corundum (Al<sub>2</sub>O<sub>3</sub>), Nb<sub>Al</sub>, q = +1, S = 1/2, approximately C1 symmetry by HSE06 hybrid DFT -> total net spin on aluminum atoms 0.02 electrons, total net spin on niobium atoms 0.77 electrons, total net spin on oxygen atoms 0.21 electrons
AlN, Zr<sub>Al</sub>-O<sub>N</sub> complex, q = -1, S = 1/2, approximate Cs symmetry by r²SCAN on HSE06 geometries -> total net spin on aluminum atoms 0.26 electrons, total net spin on nitrogen atoms 0.25 electrons, total net spin on oxygen atoms 0.01 electrons, total net spin on zirconium atoms 0.49 electrons